Computed values

Calculations on NbWS4 (Amm2) with GFN1-xTB (tight binding) (remark: doubtful: it relaxed to a cell whose proportions differ from the given one's by over 8%) yield a volume of 16.5 Å³ per atom.